First-principles data

When conduction electrons in TiBaGeO5 (space group C2/c) is calculated with r2SCAN+SOC, the Seebeck coefficient at 600 K (doping 1e+18 per cm³) is -711 μV/K, the Seebeck coefficient at 600 K (doping 1e+19 per cm³) is -513 μV/K, the Seebeck coefficient at 600 K (doping 1e+20 per cm³) is -319 μV/K and the Seebeck coefficient at 600 K (doping 1e+21 per cm³) is -141 μV/K.

We ran DFT (r2SCAN) on LiBaBS3 (space group P21/c) (remark: without LO-TO splitting) and found that its top optical phonon is 858 cm⁻¹.

When magnesium manganese nitride (MgMnN2) (space group R-3m) (at 300 K) is calculated with DFT (r2SCAN), the lattice thermal conductivity is 33 W/(m K), the isotopically pure lattice thermal conductivity is 35 W/(m K), the lattice thermal conductivity in 100 nm grains is 20 W/(m K), the lattice thermal diffusivity is 10 mm²/s, the isochoric heat capacity is 3.24 MJ/(m³ K) and the heat capacity weighted anharmonic linewidth percent of frequency is 0.71.

We ran DFT (r2SCAN) on CaYO4B (space group Pnma) (at 300 K) and found that its cubic forces at classical thermal displacements percent of harmonic is 13, its four phonon percent of heat carrying phonons scattering is 11 and its tunnelling percent of conductivity is 8.

When yttrium scandium indium oxide (YScIn2O6) (space group R3) is calculated with DFT (r2SCAN), the largest Pockels coefficient is 2.70 pm/V, the largest n3r is 22.2 pm/V and the largest n3r over the permittivity along the field is 1.39 pm/V.

When Mn5Ga6 (space group C2/m) is calculated with DFT (r2SCAN), the mean phonon frequency (Mn) is 178 cm-1 and the mean phonon frequency (Ga) is 149 cm-1.

We ran r2SCAN+rVV10 on TeSe (space group P1) (at 300 K) and found that its lattice thermal conductivity within one 100 nm grain (a) is 1.0 W/(m K), its lattice thermal conductivity within one 100 nm grain (b) is 0.90 W/(m K) and its lattice thermal conductivity within one 100 nm grain (c) is 1.8 W/(m K).

When WGe2 (space group I4/mmm) (at 300 K) is calculated with DFT (r2SCAN), the frequency below which heat is carried (50%) is 113 cm-1 and the frequency below which heat is carried (90%) is 193 cm-1.

When conduction electrons in C6H4CuN5 (space group P-1) is calculated with HSE06+SOC (remark: The electrons are so heavy that they may hop rather than move in bands, which the calculation assumes), the Seebeck coefficient at 600 K (doping 1e+18 per cm³) is -770 μV/K, the Seebeck coefficient at 600 K (doping 1e+19 per cm³) is -571 μV/K, the Seebeck coefficient at 600 K (doping 1e+20 per cm³) is -373 μV/K and the Seebeck coefficient at 600 K (doping 1e+21 per cm³) is -174 μV/K.

When magnesium vanadium oxide (MgV5O12) (space group P1) is calculated with r2SCAN+U and HSE06 (remark: signs depend on the cell's orientation), the piezoelectric strain coefficient (d11) is 0.0 pC/N, the piezoelectric strain coefficient (d12) is -0.8 pC/N, the piezoelectric strain coefficient (d13) is -0.9 pC/N, the piezoelectric strain coefficient (d14) is -1.0 pC/N, the piezoelectric strain coefficient (d15) is 4.4 pC/N and the piezoelectric strain coefficient (d16) is -2.7 pC/N.

We ran DFT (r2SCAN) on ZnSiP (space group C2/m) and found that its mean on site force constant (Zn) is 110 N/m, its mean on site force constant (Si) is 203 N/m and its mean on site force constant (P) is 187 N/m.

When chromium tungsten fluoride (Cr2WF8) (space group P-1) (at 300 K) is calculated with r2SCAN+U, the frequency below which heat is carried in 100 nm grains (50%) is 60 cm-1 and the frequency below which heat is carried in 100 nm grains (90%) is 251 cm-1.